Calculations on tetragonal BaCu2O2 (001) on top of grossite CaAl4O7 (100) with r2SCAN+rVV10 yield an interface separation energy of 1.57 J/m^2, a shortest film–substrate distance of 1.84 angstrom and a dipole potential step across the interface of -0.81 eV. Calculations on the W/InAlP2 (110) interface with r2SCAN with HSE06 band edges (remark: this method failed a lab check: a barrier's change between two contacts on one III–V crystal; this method failed a lab check: a barrier's change between two nitrides or other such compounds on Si or Ge) yield an electron barrier height of 1.04 eV and a hole barrier height of 1.20 eV. With r2SCAN+rVV10, we obtain for CsCl-type TbZn (111) on top of rhombohedral Bi4Se3 (0001) an interface separation energy of 2.86 J/m^2, a shortest film–substrate distance of 2.48 angstrom and a junction contact potential of -2.48 eV. Calculations on NiSi(101)/Si(111) contact with Bi dopant atoms on interfacial Si sites (2D concentration of 1.95×10¹⁴ atoms per cm²) with DFT-r2SCAN (remark: an idealized interface; this method failed its lab check) yield an energy difference ΔE for Si-site substitution in bulk-like Si, measured from the main interface site of 1.02 eV, an energy change on moving the solute from the main interface site to a substitutional site in the 6th Si atomic layer of 0.94 eV, an energy at the substitutional site in the third Si atomic layer relative to the main interface site of 0.73 eV, a relative energy E_rel on a lattice site in the 1st atomic plane of Si (main interface site taken as zero) of 0.28 eV, an energy on the Si site in the first atomic layer of NiSi relative to the main interface site of 0.00 eV and a relative energy (Si site in bulk-like NiSi vs. main interface site) of 1.85 eV. Calculations on the HfGe/Si (111) interface with DFT-r2SCAN yield an interfacial energy of 0.68 J/m^2. Calculations on tetragonal TiAlN2 (001) [rock salt (100)] on top of rock-salt GdSb (100) with r2SCAN+rVV10 yield an interface separation energy of 1.30 J/m^2, a shortest film–substrate distance of 2.79 angstrom and a junction contact potential of -2.43 eV. With r2SCAN+rVV10, we obtain for the LaPO4 (001)/Au (111) interface an interfacial spacing d of 2.20 angstrom. Calculations on the InGaSb (18.75% In)/InAs heterojunction, pseudomorphic on InAs(001) with HSE06 + SOC yield an E_c(InAs) - E_c(In0.1875Ga0.8125Sb) of -0.811 eV, an E_v(In0.1875Ga0.8125Sb) - E_v(InAs) of 0.672 eV, a calculated energy gap of In0.1875Ga0.8125Sb of 0.439 eV and a calculated energy gap of InAs of 0.300 eV. Calculations on Ba0.5Sr0.5Hf0.75Sn0.25O3/Sr0.5Pb0.5SnO3 on Ba0.5Sr0.5Hf0.75Sn0.25O3(001) with a dielectric-dependent hybrid + SOC (remark: this method failed a lab check: barrier for electrons) yield an E_c(Sr0.5Pb0.5SnO3) - E_c(Ba0.5Sr0.5Hf0.75Sn0.25O3) of -2.433 eV. With dielectric-dependent PBE0, we obtain for the a-P0.7Si0.3O2.35/4H-SiC insulator-semiconductor interface (remark: a learned potential made the glass) a calculated insulator band gap of 9.708 eV. With r2SCAN with HSE06 band edges, we obtain for crystalline Os3Cu/a-ZrO2, interfacial oxygen 7 nm⁻² (remark: a learned potential made the glass; doubtful) a hole barrier height of 2.461 eV. With r2SCAN with HSE06 band edges, we obtain for the Ir/AlN (000-1) interface (remark: this method failed its lab check) an electron barrier height of 3.19 eV and a hole barrier height of 2.42 eV. Calculations on the Ti3AlC2/ZnSe (110) interface with DFT-r2SCAN yield an interfacial energy of -1.10 J/m^2. In experiments on Ir on ZnO, the Schottky barrier for electrons is 0.64 eV ((000-1) face, low-defect crystal, remote oxygen plasma, air-exposed, ideality factor 1.36, I-V). Calculations on the ZnO (11−20)/Ir (111) interface with r2SCAN+rVV10 with HSE06 band edges yield an electron barrier height of 0.35 eV. With r2SCAN+rVV10, we obtain for P213 PdGa(110) on P63/mmc PtSn(10-10) an interface separation energy of 2.27 J/m^2, a shortest film–substrate distance of 2.49 angstrom and a junction contact potential of 0.33 eV. With r2SCAN with hybrid band edges, we obtain for the a-Al0.5Hf0.5O1.07N0.46/GaN insulator-semiconductor interface (remark: a learned potential made the glass; this method failed a lab check: barrier for electrons) a conduction band offset (CBO, Al0.5Hf0.5O1.07N0.46 relative to GaN) of 1.468 eV. With r2SCAN+rVV10, we obtain for Pnma GeS(100) on R-3m MgCN2(11-20) an interface separation energy of 0.37 J/m^2, a shortest film–substrate distance of 2.87 angstrom and a dipole potential step across the interface of 0.09 eV. With r2SCAN+rVV10 with HSE06 band edges, we obtain for a TiSi2 (021) (Cmcm)/tetragonal Dy2O2Te (103) Schottky contact (remark: this method failed a lab check: a barrier's change between two metals on one substrate; 4f levels left out) an electron barrier height of 0.49 eV and a hole barrier height of 1.18 eV. With r2SCAN+rVV10 with HSE06 band edges, we obtain for an orthorhombic LaScO3 (001)/cubic Y3Al5O12 (110) junction an E_v(LaScO3) - E_v(Y3Al5O12) of 0.43 eV and an E_c(LaScO3) - E_c(Y3Al5O12) of 0.02 eV. Calculations on a hexagonal V2AlC (0001)/tetragonal Cu2CdGeSe4 (103) Schottky contact with r2SCAN+rVV10 with HSE06 band edges (remark: this method failed a lab check: a barrier's change between two metals on one substrate) yield an electron barrier height of 0.32 eV and a hole barrier height of 0.51 eV. With dielectric-dependent PBE0, we obtain for amorphous Ti0.6La0.4O1.31N0.33 on 4H-SiC (remark: a learned potential made the glass) a calculated insulator band gap of 4.024 eV. With r2SCAN with HSE06 band edges, we obtain for the Ca5Ge3/Ge (111) interface an electron barrier height of 0.63 eV and a hole barrier height of 0.03 eV. Calculations on tetragonal AgInS2 (101) on top of monoclinic Zn3Mo2O9 (001) with r2SCAN+rVV10 yield an interface separation energy of 0.65 J/m^2, a shortest film–substrate distance of 2.11 angstrom and a dipole potential step across the interface of -0.57 eV. With HSE06 + SOC, we obtain for the In0.0625Al0.25Ga0.6875Sb/In0.25Al0.75As0.25Sb0.75 heterojunction, pseudomorphic on AlSb(001) an E_c(In0.25Al0.75As0.25Sb0.75) - E_c(In0.0625Al0.25Ga0.6875Sb) of 0.289 eV, an E_v(In0.0625Al0.25Ga0.6875Sb) - E_v(In0.25Al0.75As0.25Sb0.75) of 0.308 eV, a calculated energy gap of In0.0625Al0.25Ga0.6875Sb of 0.784 eV and a calculated energy gap of In0.25Al0.75As0.25Sb0.75 of 1.382 eV.